Simulation summary

crystal, case, theory, remark, shift of the vacuum level by the adsorbate (relative to the adsorbate-free surface) [eV]
hydroxyl-covered anatase TiO2(001) with a terminal OH density of 4.7 × 10¹⁴ cm⁻², "intact adsorbed Hf(OMe)4, 0.78 nm⁻² coverage", r²SCAN on r²SCAN+rVV10 geometries, the real surface's full reconstruction is left out, -1.06
hydroxylated monoclinic HfO2 (-111) facet with 2.3 terminal OH and 2.3 μ-OH groups per nm², "adsorbed product of the step O-Zr(NMe2)3* + H2O → O-Zr(NMe2)2(OH)* + HNMe2 (earlier: Zr(NMe2)4 binds at O-H and loses NMe2 as HNMe2), 0.76 nm⁻² coverage", r²SCAN on r²SCAN+rVV10 geometries, the product may have lower forms, -0.68
"silicon (100) surface (2×1) whose dimers each carry one hydrogen atom and one OH group, with all the groups on the same side of the row", "adsorbed product of the step O-H* + SiH2(NEt2)2 → O-SiH2(NEt2)* + HNEt2, 0.85 nm⁻² coverage", r²SCAN on r²SCAN+rVV10 geometries, "the surface is metastable, as it has a lower form; the product may have lower forms", -0.39
(0001) surface of α-quartz (SiO2) with 9.7 geminal silanol groups per nm², "intact adsorbed CH2, 0.70 nm⁻² coverage", r²SCAN on r²SCAN+rVV10 geometries, "at best metastable, as a reacted form is lower", -0.12
pristine InP (110) facet, "intact adsorbed H2O, 0.68 nm⁻² coverage", r²SCAN on r²SCAN+rVV10 geometries, -, -0.06
"chlorinated α-Al2O3(0001), with 5.1 terminal Cl and 5.1 bridging OH per nm²", "adsorbed product of the step O-H* + Hf(NEtMe)4 → O-Hf(NEtMe)3* + HNEtMe, coverage 0.73 per nm²", r²SCAN on r²SCAN+rVV10 geometries, the product may have lower forms, -1.83
adsorbate-free (100) surface of Si0.5Ge0.5 with p(2×2)-ordered tilted dimers, "intact adsorbed N2H4, 0.82 nm⁻² coverage", r²SCAN on r²SCAN+rVV10 geometries, one random arrangement of the alloy, -0.45
"zinc-blende ZnS(110) with one H2S per top-layer Zn, one third dissociated to SH + H", "reacted HCl (split into Cl (on Zn) and H (on S)), 0.82 nm⁻² coverage", r²SCAN on r²SCAN+rVV10 geometries, "the surface is metastable, as it has a lower form; other products may be lower", 0.15